DFT results

the Σ77 (645)[11-2] symmetric tilt grain boundary in bcc W
functional: LAK + Landauer transport
remark: the same calculation in r2SCAN missed its lab check
specific resistance: 1.63 fΩ m²
mean electron reflection probability: 54.4 %
Landauer conductance per area: 0.3342 ×10¹⁵ S/m²